First-principles data

GGA-PBEsol predicts that the band of the O-H stretch of hydrogen-bonded OH bonded to Si (the highest in wavenumber of 3 such; one mode per cell) at the reacting site after the step O-H* + SiMe3(OMe) → O-SiMe2(OMe)* + CH4 on amorphous SiO2 with 4.1 OH per nm² (1.5 nm² cell) (remark: not checked against measurements; one small patch, and a learned potential made the glass; the product may have lower forms; rough, from few k-points) has an infrared intensity (per cell, summed over both in-plane directions) of 760 km/mol.
rev-vdW-DF2 predicts that the band of the rock of CH3 bonded to three Mo (mixed with the Mo-C stretch of CH3 bonded to three Mo; the lower in wavenumber of 2 such; one mode per cell) at the reacting site after the step InMe3 → InMe2* + Me* on bare molybdenum (110) substrate (1.1 nm² cell) (remark: not checked against measurements; the product may have lower forms) has an infrared intensity (per cell, field normal to the surface) of 0.2 km/mol.
rev-vdW-DF2 gives the band of the As-S stretch of S bonded to As and two Ga (one mode per cell) on GaAs(100)-(2×2), ending in As-S pairs (1.3 nm² cell) (remark: not checked against measurements) an infrared intensity (per cell, field normal to the surface) of 0.7 km/mol.
GGA-PBEsol gives the band of the symmetric Si-C stretch of CH3 bonded to Si (one mode per cell) at the reacting site after the step O-H* + SiMe3(NMe2) → O-SiMe3* + HNMe2 on (0001)-oriented α-Al2O3 with a hydroxylated surface (15.3 bridging OH sites/nm²) (1.4 nm² cell) (remark: not checked against measurements; the product may have lower forms) an infrared intensity (per cell, field normal to the surface) of 0.9 km/mol.
GGA-PBEsol predicts that the band of the Ge-Si stretch of Si bonded to three C and Ge (mixed with the skeletal bend at Si bonded to three C and Ge; one mode per cell) at the reacting site after the step Ge-H* + SiMe3(NMe2) → Ge-SiMe3* + HNMe2 on Ge(111), with one H on each top Ge atom (1.2 nm² cell) (remark: not checked against measurements; the product may have lower forms) has an infrared intensity (per cell, field normal to the surface) of 2.9 km/mol.
GGA-PBEsol predicts that the band of the antisymmetric N-C stretch of CH3 bonded to N (mixed with the rock of CH3 bonded to N; the higher in wavenumber of 2 such; one mode per cell) at the reacting site after the step SiMe2(NMe2)2 → SiMe2(NMe2)* + NMe2* on HfO2(-111) (monoclinic, clean surface) (1.3 nm² cell) (remark: not checked against measurements; the product may have lower forms) has an infrared intensity (per cell, field normal to the surface) of 0.0 km/mol.
GGA-PBEsol predicts that the band of the symmetric C-H stretch of CH3 bonded to O (2 modes per cell) at the reacting site after the step N-H* + Si(nPr)(OMe)3 → N-Si(nPr)(OMe)2* + MeOH on β-Si3N4(0001) with 6.0 NH2 and 6.0 NH per nm² (1.5 nm² cell) (remark: not checked against measurements; the product may have lower forms) has an infrared intensity (per cell, field normal to the surface) of 33 km/mol.
GGA-PBEsol predicts that the band of the symmetric Si-Cl stretch of Cl bonded to Si (mixed with the Ge-Si stretch of Si bonded to three Cl and Ge; the higher in wavenumber of 2 such; one mode per cell) at the reacting site after the step SiHCl3(g) → SiCl3* + H* (at the two atoms of one dimer (bare Si and bare Ge)) on clean Si(001)-2×1 (2.4 nm² cell) (remark: not checked against measurements; the product may have lower forms; rough, from few k-points) has an infrared intensity (per cell, summed over both in-plane directions) of 190 km/mol.
GGA-PBEsol gives the band of the bend of OH bonded to two Zn (the lower in wavenumber of 2 such; one mode per cell) at the reacting site after the step O-H* + Si(OEt)4 → O-Si(OEt)3* + EtOH on amorphous InGaZnO4 surface model (OH coverage = 6.9 nm⁻²) (1.2 nm² cell) (remark: not checked against measurements; one small patch, and a learned potential made the glass; the product may have lower forms; rough, from few k-points) an infrared intensity (per cell, summed over both in-plane directions) of 31 km/mol.
r2SCAN+rVV10 gives the band of the antisymmetric W-C stretch of C bonded to O and three W (one mode per cell) at the reacting site after the step Ru(dmbd)(CO)3 → Ru(dmbd)(CO)2* + CO* (dmbd = 2,3-dimethylbutadiene) on bare W(110) (1.1 nm² cell) (remark: not checked against measurements; the product may have lower forms) an infrared intensity (per cell, field normal to the surface) of 0.4 km/mol.
rev-vdW-DF2 predicts that the band of the bend of SiH bonded to two Ge and Si (the lower in wavenumber of 2 such; one mode per cell) at the reacting site after the step BH3(g) → BH2* + H* (at the two atoms of one dimer (bare Si and bare Si)) on clean 2×1-reconstructed Si0.5Ge0.5(001) surface (2.5 nm² cell) (remark: not checked against measurements; the product may have lower forms) has an infrared intensity (per cell, field normal to the surface) of 0.2 km/mol.
rev-vdW-DF2 predicts that the band of the symmetric C-H stretch of CH3 bonded to C (2 modes per cell) at the reacting site before the step ZnEt* → Zn* + Et* (earlier: ZnEt2 dissociates at its bond to Et) on bare ruthenium (0001) substrate (1.0 nm² cell) (remark: not checked against measurements) has an infrared intensity (per cell, field normal to the surface) of 18 km/mol.
GGA-PBEsol predicts that the band of the umbrella of CH3 bonded to Si (3 modes per cell) at the reacting site after the step O-H* + SiMe3(NMe2) → O-SiMe3* + HNMe2 on hydroxylated bixbyite Y2O3(111), with 3.1 bridging OH per nm² (1.9 nm² cell) (remark: not checked against measurements; the product may have lower forms; rough, from few k-points) has an infrared intensity (per cell, summed over both in-plane directions) of 98 km/mol.